Formula, Space group, Functional, Volume per atom [A^3/atom]
Ta6OsRu, C2/m, r²SCAN, 16.7
Ti6AlInO2, Amm2, GGA-PBEsol, 14.0
La5As2P2Sb, C2/m, MACE-MPA-0 (machine-learned potential), 30.0
NdCo2P2, I4/mmm, PET-OMat-S (machine-learned potential), 14.8
ordered Sr2.5Ca0.5Zn2, P4/mmm, PET-OMAD-S (machine-learned potential), 31.4
Pb4CdS5, I4/m, PET-OMat-S (machine-learned potential), 25.9
K2TaBr4I2, I4/mmm, vdW-DF2, 36.8
HfNb2Si2, P4/mbm, r²SCAN, 16.4
Lu4Te2SeS, P2/m, HSE, 24.1
Cu5Co3Ni6, Cm, PET-OMat-S (machine-learned potential), 11.2
Pt2Ni3, Pm, r²SCAN, 12.8
FeCo5, P-3m1, PET-OMat-S (machine-learned potential), 11.1